Calculated properties

hexagonal C1 O1 V2 (P6<sub>3</sub>/mmc) by DFT-LDA => D(E) averaged from about 0.2 eV below to about 0.2 eV above E<sub>F</sub> 0.625 states/eV per atom
Ag7Cd (Fmmm) by DFT (PBEsol) => D(E) averaged from about 0.2 eV below to about 0.2 eV above E<sub>F</sub> 0.264 states/eV per atom, shear modulus (VRH average) 33.10 GPa, isotropic Young's modulus in the Voigt–Reuss–Hill (VRH) scheme 90.58 GPa, Poisson's ratio (Hill) 0.368, polycrystalline longitudinal elastic wave velocity v<sub>l</sub> 3.866 km s⁻¹, S-wave velocity of the polycrystalline material 1.766 km s⁻¹
Ti2Ru7 (Fmmm), on the lattice of Ti2Co7 by r2SCAN+rVV10 => D(E) averaged from about 0.2 eV below to about 0.2 eV above E<sub>F</sub> 0.962 states/eV per atom
monoclinic Ge3 Ti2 Zr2 (C2/m) by r2SCAN meta-GGA => D(E) averaged from about 0.2 eV below to about 0.2 eV above E<sub>F</sub> 0.593 states/eV per atom
TiCu2Ga5 (I4/mmm), +0.5% biaxial strain in the (001) plane by r2SCAN meta-GGA => D(E) averaged from about 0.2 eV below to about 0.2 eV above E<sub>F</sub> 0.271 states/eV per atom, strain energy per atom 0.356 meV atom⁻¹, average in-plane normal stress (+ tensile, − compressive) 0.729 GPa
rhombohedral Mo1 Ta2 W4 (R-3m), uniaxially strained by +2.4% along [0001] by DFT-LDA => D(E) averaged from about 0.2 eV below to about 0.2 eV above E<sub>F</sub> 0.377 states/eV per atom
C15 TaV2 (Fd-3m) by HSEsol => D(E) averaged from about 0.2 eV below to about 0.2 eV above E<sub>F</sub> 1.230 states/eV per atom
rhombohedral Cd2 Mg1 Sn2 Te5 (R-3m) by DFT-LDA => D(E) averaged from about 0.2 eV below to about 0.2 eV above E<sub>F</sub> 0.173 states/eV per atom
orthorhombic In1 P1 S1 Te2 (Imm2), pressure: 2 GPa by HSE06 hybrid DFT => D(E) averaged from about 0.2 eV below to about 0.2 eV above E<sub>F</sub> 0.290 states/eV per atom
rhombohedral Hf1 In1 Te2 (R-3m) by r2SCAN meta-GGA => D(E) averaged from about 0.2 eV below to about 0.2 eV above E<sub>F</sub> 0.508 states/eV per atom, average Fermi velocity 5.663 10⁵ m/s
NiAs-type BeTe (P63/mmc) by DFT-LDA => D(E) averaged from about 0.2 eV below to about 0.2 eV above E<sub>F</sub> 0.163 states/eV per atom, average Fermi velocity 5.339 10⁵ m/s
tetragonal Al1 Cu1 Pd2 (P4/mmm) by HSE06 hybrid DFT => D(E) averaged from about 0.2 eV below to about 0.2 eV above E<sub>F</sub> 0.178 states/eV per atom, average Fermi velocity 7.224 10⁵ m/s, shear modulus (VRH average) 63.56 GPa, isotropic Young's modulus in the Voigt–Reuss–Hill (VRH) scheme 168.6 GPa, elastic stiffness coefficient c<sub>11</sub> 233.5 GPa, elastic stiffness coefficient c<sub>12</sub> 106.8 GPa